Computed values

crystal; case; functional; remark; W 4f BE shift vs. the same atom without the defect [eV]
a-Al2O3 between two W(110) contacts (6.2 extra O/nm²); "W atom (bonded to 1 O at 2.06 Å and 10 W at 2.69 to 3.25 Å; bonded to the added O; 4.4 Å into the electrode from the electrode's other outer plane) at interstitial O (3.3 Å into the electrode from the electrode's outer plane) in a stack"; LAK ΔSCF on r²SCAN geometries; "atoms' shifts narrowly missed their lab check; one small model of the interface; the stack has a lower, rebuilt form"; 0.24